Calculated properties

We ran DFT-r2SCAN on Mg substituting for W at the (114)[1-10] symmetric tilt grain boundary in C11b WSi2 (most stable site, one solute atom per 0.82 nm²) and found that its shortest Mg-Si distance from the solute is 2.57 Å, its shortest Mg-W distance from the solute is 2.94 Å, its Bader charge of the Mg solute is 1.62 e and its V_Vor(Mg solute) is 15.2 Å³.